Calculated properties

CrB-type niobium monoboride; r2SCAN; surface energy of the easiest face's energetically favored termination at the upper limit of the B chemical potential: 3.47 J m⁻²; work function of the most stable termination of the lowest-energy surface in the B-rich limit: 3.95 eV
Rh3SnB (Pm-3m), rich: B; r2SCAN; surface energy of the easiest face's energetically favored termination at the upper limit of the B chemical potential: 1.21 J m⁻²; electron work function of the most easily formed surface with its most stable termination in the boron-rich limit: 4.71 eV
V5B6 (Cmmm, orthorhombic); r2SCAN; surface energy of the easiest face's energetically favored termination at the upper limit of the B chemical potential: 3.21 J m⁻²; work function of the most stable termination of the lowest-energy surface in the B-rich limit: 4.67 eV
Ni5B2 (C2/c, monoclinic); r2SCAN; surface energy of the easiest face's energetically favored termination at the upper limit of the B chemical potential: 2.44 J m⁻²; work function of the most stable termination of the lowest-energy surface in the B-rich limit: 4.85 eV
tetragonal chromium monoboride, rich: B; PBEsol; surface energy of the easiest face's energetically favored termination at the upper limit of the B chemical potential: 3.20 J m⁻²; work function of the most stable termination of the lowest-energy surface in the B-rich limit: 5.13 eV
zirconium monoboride (ZrB) (R-3m, rhombohedral); r2SCAN; surface energy of the easiest face's energetically favored termination at the upper limit of the B chemical potential: 1.76 J m⁻²; work function of the most stable termination of the lowest-energy surface in the B-rich limit: 4.71 eV
Hf2NbB6 (P6/mmm, hexagonal); r2SCAN; surface energy of the easiest face's energetically favored termination at the upper limit of the B chemical potential: 2.55 J m⁻²; work function of the most stable termination of the lowest-energy surface in the B-rich limit: 4.33 eV
Ni3SiB (C2/m, monoclinic); r2SCAN; surface energy of the easiest face's energetically favored termination at the upper limit of the B chemical potential: 1.42 J m⁻²; electron work function of the most easily formed surface with its most stable termination in the boron-rich limit: 4.81 eV